When the aqueous half-reaction [RuF(H2O)5]³⁺ + e⁻ ⇌ [RuF(H2O)5]²⁺ is calculated with r2SCAN-D4/SMD//B3LYP-D4 with 12 explicit outer waters (remark: the method's mean absolute error on like measurements is 0.30 V), the standard reduction potential vs SHE is 0.74 V. We ran HSE06 on C_Si in diamond cubic elemental silicon (most stable geometry for each charge state) and found that its change in formation energy at a hydrostatic volume change of -1.5% (charge 0) is -240 meV, its change in formation energy at a hydrostatic volume change of +1.5% (charge 0) is 231 meV, its change in formation energy at -2% biaxial strain in the (001) plane (charge 0) is -409 meV, its change in formation energy at +2% biaxial strain in the (001) plane (charge 0) is 381 meV, its change in formation energy at -1% strain under uniaxial stress along [110] (charge 0) is -93 meV and its change in formation energy at +1% strain under uniaxial stress along [110] (charge 0) is 91 meV. We ran LAK on r2SCAN geometries on an In atom (bonded to 5 O; 3.74 Å from the defect) at an O vacancy (charge +2; the missing O was bonded to 1 In, 1 Ga and 2 Zn; nearest metals Zn at 2.3 Å, In at 2.7 Å, Zn at 2.7 Å, Ga at 2.9 Å and Ga at 3.3 Å) in amorphous In-Ga-Zn oxide (In:Ga:Zn = 3:1:2) (remark: such values missed their lab check, which had only other elements; a learned potential made the glass) and found that its quadrupole coupling C_Q of ¹¹⁵In is 239 MHz. We ran PBE0-D3(BJ)//ωB97X-D3(BJ) on the gas-phase dissociative ionization e⁻ + SnCl3(dmae) → SnCl3⁺ + dmae + 2 e⁻ (dmae: 2-dimethylaminoethoxo) (remark: not checked against measurements) and found that its thermochemical threshold energy at 0 K is 12.12 eV. We ran r2SCAN+rVV10 on the removal of one surface atom as Al(g) on initially clean Al(110) after adsorption of 1.1 I atoms per nm² (lateral cell area of 0.90 nm²) (remark: not checked against measurements; an upper bound) and found that its removal energy (at the easiest site found, with any ligands taken from the surface) is 3.86 eV. We ran r2SCAN on an O atom (bonded to 3 In; 3.74 Å from the defect) at interstitial H (charge -1; as a hydroxyl; nearest metals Ga at 2.5 Å, Ga at 2.5 Å, In at 2.5 Å, In at 2.6 Å and In at 2.7 Å) in non-crystalline In-Ga oxide of metal composition In:Ga = 3:1 (remark: not checked against measurements; a learned potential made the glass; metals trap two of the electrons, and in HSE06 such forms are almost never as stable as charge +1; without the cell's charged background, about 0.2 eV higher per unit of positive charge; with the core hole its sign may differ) and found that its initial-state O 1s binding-energy shift (relative to its element's mean in the defect-free film) is 0.10 eV and its initial-state O 1s binding-energy shift (relative to the same atom without the defect) is 0.16 eV. We ran r2SCAN on r2SCAN+rVV10 geometries on a Cl atom (bonded to Al; accepting 2 H bonds from O) of intact adsorbed AlMe2Cl on surface-hydroxylated (0001) α-Al₂O₃ (areal density of bridging OH = 15.3 nm⁻²) (surface concentration Γ = 0.73 nm⁻²) and found that its Bader charge of Cl (ground state) is -0.83 e, its Bader charge of Cl (with the core hole, counting its charge) is 0.00 e and its adsorbate's gain of Bader electrons with the core hole (which overstates the charge transfer) is 0.10. We ran r2SCAN+rVV10 on EtCOOH adsorbed on diamond(100)-(2×1), with one H on each dimer atom (coverage 0.99 per nm², intact) (remark: not checked against measurements) and found that its adsorption energy (negative if bound) is -0.38 eV. When a C atom (bonded to H and 3 F) of intact adsorbed CHF3 on bare, unpassivated (001) surface of the C54 polymorph of TiSi₂ (surface concentration Γ = 0.64 nm⁻²) is calculated with PBEsol ΔSCF on r2SCAN+rVV10 geometries (remark: its lab check passed, but had no case like this; the thin slab distorts; the surface is metastable, as it has a lower form), the core-level C 1s binding energy (from the Fermi level, calibrated to one measured line) is 292.29 eV. When the reaction N-H* + MoO2Cl2 → N-MoO2Cl* + HCl at a full inhibitor layer of pinacolborane (bound by HBpin + H* → BC6H12O2* + H2; 1.7 per nm²) on amorphous Si₃N₄ with 4.3×10¹⁴ cm⁻² NH₂ and 4.3×10¹⁴ cm⁻² NH (lateral cell area 1.16 nm², under 10 Pa of gas) is calculated with transition-state theory on optB88-vdW//r2SCAN+rVV10 (remark: not checked against measurements; an unconfirmed saddle; its edge-sharing tetrahedra may be unusually reactive; one patch of a glass that a learned potential made; the slab has a lower form; with estimated vibrations), the log10 of the net rate per site in s⁻¹, ignoring competing reactions (250 °C) is -3.4, the log10 of the net rate per site in s⁻¹, ignoring competing reactions (400 °C) is -3.0 and the log10 of the net rate per site in s⁻¹, ignoring competing reactions (550 °C) is -2.6. When the reaction Sn(CH3)3* + F* + CH4(g) → Sn(CH3)4* + HF(g) at a top Sn atom (originally bonded to 5 O and 1 F) on fluorinated rutile SnO2(110), with 9.3 F per nm² (1.29 nm² cell) is calculated with r2SCAN+rVV10 (remark: not checked against measurements; a state may be metastable; sensitive to the slab's thickness; the last uptake includes an O atom's return to its site), the reaction energy of the ligand's uptake is 2.75 eV. When oxygen outdiffusion at the ruthenium (0001) surface (O_sub → O_ads between lowest-energy sites, starting depth ≤ 2.15 Å, weakest-bound of 3 adatoms per cell (5.2 nm⁻²), the rest coadsorbed) is calculated with rev-vdW-DF2 (remark: not checked against measurements), the overall barrier (without zero-point energy) is 0.79 eV, the zero-point correction to the barrier is -0.05 eV and the rate prefactor (300 °C) is 1e+13 s⁻¹. We ran B2GP-PLYP-D3(BJ)//ωB97X-D3(BJ) on dissociative electron ionisation of an isolated MnCl₂ molecule into MnCl⁺, atomic chlorine and 2 outgoing electrons (remark: not checked against measurements) and found that its thermochemical threshold energy at 0 K is 12.32 eV. We ran r2SCAN+rVV10 on the reaction HfCl4 → HfCl3* + Cl* at a full inhibitor layer of butanethiol (bound by BuSH → C4H9S* + ½ H2; 5.4 per nm²), less one molecule per cell, on bare Pt(111) (1.67 nm² cell) (remark: the inhibitors move aside, over an unknown barrier) and found that its reacting Hf-Cl distance at the transition state is 3.22 Å and its reacting Cl-Pt distance at the transition state is 2.33 Å. We ran r2SCAN-D4/SMD//B3LYP-D4 with 12 explicit outer waters on the complexation reaction [In(H₂O)₆]³⁺ + C₄H₅NO₄²⁻ = [In(C₄H₅NO₄)(H₂O)₄]⁺ + 2 H₂O in water (ligand, in any protonation state: iminodiacetate) (remark: the same calculation in ωB97M-V/SMD missed its lab check; the method's mean absolute error on like measurements is 1.9 log units; a structure keeps a stray imaginary mode) and found that its log10 of the binding constant at 25 °C is 17.8. We ran CCSD(T)//ωB97X-D3(BJ) on dissociative electron attachment to gas-phase RuBr₃ yielding Br⁻ and RuBr₂ (remark: not checked against measurements) and found that its thermochemical threshold energy at 0 K is -1.31 eV. When MoCp2Cl2 adsorbed on Mo(110) is calculated with r2SCAN+rVV10//rev-vdW-DF2 (remark: the same calculation in rev-vdW-DF2 missed its lab check; some starts fell apart, so it may be short-lived), the adsorption energy (negative if bound) is -3.61 eV and the formation energy (against Mo(s), CH4(g), HCl(g) and H2(g)) is 8.55 eV. When an intermediate in the gas-phase protonolysis reaction TaCl₅ + N₂H₄ → Ta(NH₂NH)Cl₄ + HCl (singlet state, with the old H-N and the new Ta-N as its only reacting bonds) is calculated with PBE0-D3(BJ)//ωB97X-D3(BJ) (remark: not checked against measurements), the enthalpy at 298 K relative to the separated reactants is -30.3 kJ/mol. When a parallel bilayer of ZrS2 on H-MoTe2 in AbA AbC stacking (stacking notation starts at the bottom, capitals mark anions, common in-plane lattice imposed on the layers) is calculated with HSE06-D3(BJ) on r2SCAN+rVV10 geometries (remark: not checked against measurements), the electrostatic potential step (vacuum above minus below) is -237.9 mV. When an isolated system of one neutral nitrogen atom and one neutral technetium atom (lowest state identified, atoms colliding head-on, vs. initial relative kinetic energy) is calculated with scalar-relativistic r2SCAN (remark: not checked against measurements; r2SCAN's free Tc atom has a configuration that isn't the lowest in CCSD(T)), the distance of closest approach (at 1 eV) is 1.255 Å, the distance of closest approach (at 3 eV) is 1.219 Å, the distance of closest approach (at 10 eV) is 1.130 Å, the distance of closest approach (at 30 eV) is 0.996 Å, the distance of closest approach (at 100 eV) is 0.810 Å and the distance of closest approach (at 300 eV) is 0.627 Å. We ran r2SCAN on r2SCAN+rVV10 geometries on one N2 molecule in Si₂₇C₁₈O₄₅H₅₄ model of porous organosilicate glass (SiCOH) with two methyls for every three silicon atoms (guest in the most stable position of one cell, its centre 3.05 Å from the nearest atom of the empty glass, nearest guest–host pair N–H at 2.83 Å) (remark: not checked against measurements; the glass is a bond-switching model) and found that its solution energy (from the free gas, negative if bound) is -0.04 eV. We ran PBE0-D3(BJ)//ωB97X-D3(BJ) on the gas-phase ion-pair formation e⁻ + GaH2Et → GaH2⁻ + C2H5⁺ + e⁻ (remark: not checked against measurements) and found that its thermochemical threshold energy at 0 K is 9.93 eV. We ran r2SCAN+rVV10 on a Si atom (in C2H6ClSi; bonded to 2 C and Cl, and to Co of the surface) of reacted SiMe2Cl2 (split into C2H6ClSi (on Co) and Cl (on Co and Si)) on clean CoSi₂(111) with the surface stacking sequence Si/Co/Si (surface concentration Γ = 0.91 nm⁻²) (remark: other products may be lower) and found that its bond length Si-C is 1.88 Å, its bond length Si-Cl is 2.12 Å, its bond length Si-Co (to the surface) is 2.39 Å and its height above the adsorbate-free surface's top heavy atom is 2.0 Å. When the gas-phase dissociative ionization e⁻ + TiOCl → TiO + Cl⁺ + 2 e⁻ is calculated with PBE0-D3(BJ)//ωB97X-D3(BJ) (remark: not checked against measurements), the thermochemical threshold energy at 0 K is 17.49 eV. When Alᵢ in intermetallic Al₅W [P6₃22] ((Al-Al)_Al split interstitial, lowest-energy form found) is calculated with RPBE + dilute-defect thermodynamics (remark: not checked against measurements), the effective (Arrhenius) formation energy at 300 °C (stoichiometric crystal) is 4.32 eV, the effective (Arrhenius) formation energy at 300 °C (0.2 at.% excess Al) is 4.11 eV and the effective (Arrhenius) formation energy at 300 °C (0.2 at.% excess W) is 4.60 eV. We ran scalar-relativistic r2SCAN on an isolated system of one neutral magnesium atom and one neutral copper atom (lowest state identified, spin-unrestricted SCF) and found that its expectation value of S² (1.6 Å apart) is 0.77, its expectation value of S² (1.8 Å apart) is 0.77, its expectation value of S² (2 Å apart) is 0.77 and its expectation value of S² (2.2 Å apart) is 0.78. We ran harmonic transition-state theory on r2SCAN+rVV10//rev-vdW-DF2 on SiClN(C(CH₃)(NCH₃))(CH₃)* → SiN(C(CH₃)(NCH₃))(CH₃)* + Cl* on the Ni-terminated δ-Ni₂Si(100) surface (b < a < c) (remark: the same calculation in rev-vdW-DF2 missed its lab check on barriers; the surface itself rearranges) and found that its log10 of the forward rate constant in s⁻¹ (200 °C) is 9.0, its log10 of the forward rate constant in s⁻¹ (300 °C) is 9.6, its log10 of the forward rate constant in s⁻¹ (400 °C) is 10.0 and its log10 of the backward rate constant in s⁻¹ (300 °C, per site at unit coverages) is 9.9. We ran HSE06 on r2SCAN geometries on an In atom (bonded to 5 O; 2.99 Å from the defect) at interstitial H (charge -1; as H on metal; nearest metals In at 1.7 Å, In at 3.0 Å, Ga at 3.2 Å, In at 3.3 Å and Zn at 3.6 Å) in a-InGaZnO₄ (low density, 4.75 g/cc) (remark: such values missed their lab check, which had only other elements; a learned potential made the glass; usually not the lowest form at this charge) and found that its quadrupole coupling C_Q of ¹¹⁵In is -316 MHz. When a free-standing ZrO₂ slab (parent phase: antipolar orthorhombic Pbca, orientation: (010), cation layers: 8) (clean slab, indexed to a 10.1 × 5.3 × 5.1 Å bulk cell) is calculated with LDA on r2SCAN+rVV10 geometries (remark: not checked against measurements), the surface energy (mean of both faces) is 1.8 J/m2, the energy relative to the bulk monoclinic (P21/c) phase is 385.6 meV per cation, the energy of the crystal that it was cut from relative to the bulk monoclinic (P21/c) phase is 26.4 meV per cation and the magnitude of the difference between its faces' vacuum levels is 0.00 eV. When RuCl₂ adsorbed on Ru/Si-terminated CsCl-type RuSi(110) is calculated with rev-vdW-DF2 (remark: this method missed its lab check), the formation energy (against Ru(s), HCl(g) and H2(g)) is -1.05 eV. We ran r2SCAN on Cl solute atom in the Σ9 (221)/[11̄0] symmetric tilt GB of face-centred cubic Rh (Γ = 1/0.87 atoms/nm²) (remark: not checked against measurements; the host has moments that may be an artifact) and found that its free-surface segregation energy from a substitutional site in bulk Rh (negative if bound) (solute at its most stable site on either fracture surface) is -5.14 eV. When an O atom (bonded to 2 In and 1 Ga; 3.31 Å from the defect) at an O vacancy holding one H (charge -1; as H on metal; the missing O was bonded to 4 In; nearest metals Ga at 1.7 Å, In at 1.7 Å, In at 1.8 Å, In at 3.2 Å and Zn at 3.6 Å) in amorphous indium gallium zinc oxide with an atomic ratio of In:Ga:Zn = 4:1:1 is calculated with LAK on r2SCAN geometries (remark: such values missed their lab check; a learned potential made the glass; it may ionize in a larger cell; metals trap two of the electrons, and in HSE06 such forms are almost never as stable as charge +1), the quadrupole coupling C_Q of ¹⁷O is 3.81 MHz.